* tetragonal Cs5AuO2Te (space group P4/mmm, tetragonal): PBEsol strong optical absorption onset E_onset at 10 μm⁻¹ 2.562 eV, reflectivity R(λ = 589 nm) 16.44 %, refractive index at 589 nm 2.362, absorption index k at 589 nm 0.060, refractive index at 193 nm 1.527, absorption index k at 193 nm 1.073
* Zn2Cd2S2SeTe (space group Fmm2): HSE06 strong optical absorption onset E_onset at 10 μm⁻¹ 3.349 eV, reflectivity R(λ = 589 nm) 21.01 %, refractive index at 589 nm 2.683, absorption index k at 589 nm 0.147, refractive index at 193 nm 2.651, absorption index k at 193 nm 2.046
* monoclinic Al3BNP3 (space group Cm, monoclinic), -2% biaxial strain in the (010) plane: revM06 strong optical absorption onset E_onset at 10 μm⁻¹ 4.244 eV, reflectivity R(λ = 589 nm) 21.38 %, refractive index at 589 nm 2.720, absorption index k at 589 nm 0.000, refractive index at 193 nm 3.801, absorption index k at 193 nm 1.772
* orthorhombic Pb3MgS4 (space group Cmmm, orthorhombic): LDA strong optical absorption onset E_onset at 10 μm⁻¹ 1.772 eV, reflectivity R(λ = 589 nm) 44.53 %, refractive index at 589 nm 4.823, absorption index k at 589 nm 0.935, refractive index at 193 nm 1.220, absorption index k at 193 nm 1.491
* rhombohedral YSc3O6 (space group R-3, rhombohedral): HSE06 strong optical absorption onset E_onset at 10 μm⁻¹ 6.281 eV, reflectivity R(λ = 589 nm) 9.784 %, refractive index at 589 nm 1.910, absorption index k at 589 nm 0.000, refractive index at 193 nm 2.590
* monoclinic Ga2SeSTe (space group Cc, monoclinic): HSE06 strong optical absorption onset E_onset at 10 μm⁻¹ 3.216 eV, reflectivity R(λ = 589 nm) 20.79 %, refractive index at 589 nm 2.676, absorption index k at 589 nm 0.000, refractive index at 193 nm 2.398, absorption index k at 193 nm 2.092
* tetragonal PbGeAs2 (space group I-42d, tetragonal): r²SCAN strong optical absorption onset E_onset at 10 μm⁻¹ 1.057 eV, reflectivity R(λ = 589 nm) 56.23 %, refractive index at 589 nm 4.100, absorption index k at 589 nm 3.385, refractive index at 193 nm 0.934, absorption index k at 193 nm 2.210
* NaLiRaSnS4 (space group I-4): HSE06 strong optical absorption onset E_onset at 10 μm⁻¹ 4.320 eV, reflectivity R(λ = 589 nm) 13.50 %, refractive index at 589 nm 2.162, absorption index k at 589 nm 0.000, refractive index at 193 nm 2.873, absorption index k at 193 nm 1.261
* tetragonal AgCuMgSiSe4 (space group I-4, tetragonal): SCAN0 strong optical absorption onset E_onset at 10 μm⁻¹ 3.723 eV, reflectivity R(λ = 589 nm) 18.29 %, refractive index at 589 nm 2.494, absorption index k at 589 nm 0.000, refractive index at 193 nm 2.562, absorption index k at 193 nm 1.401
* orthorhombic KCO2H (space group Cmcm, orthorhombic), -2% biaxial strain in the (100) plane: PBEsol strong optical absorption onset E_onset at 10 μm⁻¹ 5.596 eV, reflectivity R(λ = 589 nm) 5.731 %, refractive index at 589 nm 1.629, absorption index k at 589 nm 0.000, refractive index at 193 nm 1.468, absorption index k at 193 nm 0.685
* antifluorite potassium hexachlororhenate (space group Fm-3m, cubic): MVS (remark: not the ground state) strong optical absorption onset E_onset at 10 μm⁻¹ 3.783 eV, reflectivity R(λ = 589 nm) 9.613 %, refractive index at 589 nm 1.899, absorption index k at 589 nm 0.000, refractive index at 193 nm 1.737, absorption index k at 193 nm 0.687
* In2F3 (space group C2/m): HSE06 strong optical absorption onset E_onset at 10 μm⁻¹ 2.924 eV, reflectivity R(λ = 589 nm) 14.47 %, refractive index at 589 nm 2.228, absorption index k at 589 nm 0.000, refractive index at 193 nm 1.012, absorption index k at 193 nm 0.918
* BeMnS2 (space group I-42d): RS-DDH strong optical absorption onset E_onset at 10 μm⁻¹ 4.170 eV, reflectivity R(λ = 589 nm) 16.38 %, refractive index at 589 nm 2.360, absorption index k at 589 nm 0.000, refractive index at 193 nm 2.888, absorption index k at 193 nm 0.794
* monoclinic SnSi5N8 (space group Pm, monoclinic): MGGAC strong optical absorption onset E_onset at 10 μm⁻¹ 5.374 eV, reflectivity R(λ = 589 nm) 11.23 %, refractive index at 589 nm 2.008, absorption index k at 589 nm 0.000, refractive index at 193 nm 2.417, absorption index k at 193 nm 0.308
* cubic LiTiPtGa (space group F-43m, cubic): HSE12s strong optical absorption onset E_onset at 10 μm⁻¹ 2.197 eV, reflectivity R(λ = 589 nm) 50.88 %, refractive index at 589 nm 5.973, absorption index k at 589 nm 0.113, refractive index at 193 nm 2.215, absorption index k at 193 nm 2.709
* rhombohedral LiAgC2N2 (space group R-3m, rhombohedral): HSE06 strong optical absorption onset E_onset at 10 μm⁻¹ 3.161 eV, reflectivity R(λ = 589 nm) 12.30 %, refractive index at 589 nm 2.080, absorption index k at 589 nm 0.000, refractive index at 193 nm 1.995, absorption index k at 193 nm 0.542